First-principles data

1. beta-titanium: PBE density of states within about 0.2 eV of the Fermi level 2.313 states/eV per atom, mean Fermi velocity 2.939 10⁵ m/s
2. Mg2YCAs [P4mm, #99], lattice fixed to that of Mg2YCP: r²SCAN density of states within about 0.2 eV of the Fermi level 0.044 states/eV per atom
3. Eu2PtAu [Fm-3m, #225], -1.2% isotropic strain within the (001) plane: PBEsol (remark: doubtful) density of states within about 0.2 eV of the Fermi level 1.560 states/eV per atom, spin polarisation near the Fermi level 71.05 %
4. Pb2MgSn2Te5 [P4mm, #99]: PBEsol (remark: doubtful) density of states within about 0.2 eV of the Fermi level 0.293 states/eV per atom
5. CrMoN2 [P-3m1], +2.25% uniaxial strain along [1-100]: LDA density of states within about 0.2 eV of the Fermi level 0.669 states/eV per atom, mean Fermi velocity 4.361 10⁵ m/s
6. NbSnSe4 [P2/m, #10], lattice fixed to that of NbSnS4: PBE+rVV10L density of states within about 0.2 eV of the Fermi level 0.404 states/eV per atom
7. InGaNAs [R3m, #160]: PBE density of states within about 0.2 eV of the Fermi level 0.108 states/eV per atom
8. TaNb3 [Fm-3m, #225], +2% biaxial (001) strain at constant perpendicular cell length: PBEsol density of states within about 0.2 eV of the Fermi level 1.511 states/eV per atom, mean Fermi velocity 5.164 10⁵ m/s, energy relative to the unstrained cell 16.58 meV/atom, mean in-plane stress, positive in tension 7.764 GPa